mBEEF predicts that RbAu3Te2 in #164 (remark: doubtful: it relaxed to a cell whose proportions differ from the given one's by over 8%) has a harmonic average of the effective mass of holes over crystal directions of 0.914 m_0. HSE06 gives KHI2 in #166 (remark: doubtful) a harmonic average of the effective mass of holes over crystal directions of 1.017 m_0. PBEsol predicts that CuAgSi2N2O2 in #6 has a harmonic average of the effective mass of holes over crystal directions of 0.642 m_0. LDA gives KAgMgS2 in #13 (remark: doubtful: it relaxed to a cell whose proportions differ from the given one's by over 8%) a harmonic average of the effective mass of holes over crystal directions of 0.914 m_0. HSE06 predicts that K2TeBr4 in #139 (remark: doubtful) has a harmonic average of the effective mass of holes over crystal directions of 4.922 m_0. LDA gives AuCu2PS4 in I-42m a harmonic average of the effective mass of holes over crystal directions of 0.772 m_0. PBEsol gives Rb3K2AgBi2 in #166 (remark: doubtful: the gap is so narrow that the bands may be inverted) a harmonic average of the effective mass of holes over crystal directions of 0.790 m_0. r2SCAN gives Sc7InO12 in #6 (remark: doubtful) a harmonic average of the effective mass of holes over crystal directions of 1.109 m_0.